First-principles data

1. monoclinic Fe6BP (space group C2): r²SCAN net moment 1.81 μB per atom
2. TlIn3Se4 (space group I422): r²SCAN density-of-states mass of the electrons 0.42 mₑ, density-of-states mass of the holes 0.61 mₑ, electrons' least distance to the next band, among the states near their edge 1.58 eV, electron mass in the lightest direction 0.35 mₑ, electron mass in the heaviest direction 0.47 mₑ, distance from the electrons' edge to the other spin's 0.00 eV
3. cubic platinum gallium germanide PtGaGe (space group F-43m): r²SCAN bulk modulus 133 GPa
4. stannite Cu2HgGeTe4 (space group I-42m): HSE calculated band gap 0.42 eV
5. V6IrAs (space group Pm-3): r²SCAN bulk modulus 225 GPa
6. monoclinic copper magnesium oxide CuMgO2 (space group C2/m): r²SCAN+rVV10 density 5.16 g/cm³, energy above competing phases 48 meV/atom, cohesive energy 4.78 eV/atom
7. NaCl-type HoSb (100) surface: r²SCAN work function 4.11 eV
8. tetragonal Mg-Ni compound Mg4Ni (space group I4/m): revTPSS density 2.78 g/cm³, states at Fermi level 0.35 per eV per atom
9. NiPtF6 (space group R-3): r²SCAN+rVV10 energy of formation -1.85 eV per atom
10. tetragonal copper tantalum telluride Cu3TaTe4 (space group I-42m): r²SCAN+rVV10 shear modulus 15 GPa, Young's modulus 41 GPa
11. Hf3GaC2 (space group P63/mmc), (0001) surface: RPBE adsorption energy of CO by RPBE -2.539 eV
12. icosahedral boron arsenide (B6As): the study of doping limits (r²SCAN, against HSE06's band edges) n-type doping limit below the conduction-band bottom 0.148 eV, p-type doping limit above the valence-band top -0.87 eV
13. Na4HgO3 (space group C2/c): HSE calculated band gap 2.64 eV
14. tetragonal Dy-Cd compound DyCd8 (space group I4/mmm): r²SCAN bulk modulus 60 GPa
15. cubic Y-Ni-Ru-Bi compound Y8Ni8RuBi7 (100) surface (space group F-43m): r²SCAN surface energy 1.26 J/m²
16. orthorhombic La2Ti2O7 (010) surface (space group Cmc21): r²SCAN surface energy 0.67 J/m²